- third intermediate in the aqueous oxidation of the Cd-Te bond of Cd(OH)(H2O)2-TeH (a cluster model of CdTe) by Br2, 3 further explicit waters, etchant at 1 mol/L, multistep oxidation; at this point: with the bond whole and no new group other than water on the metal after the oxidant has split: ωB97M-V/SMD//B3LYP-D4 Cd-Te Wiberg bond order (bond to the leaving group) 0.31, intrinsic atomic orbital charge on the central Cd 1.49 e, intrinsic atomic orbital charge on the leaving Te 0.40 e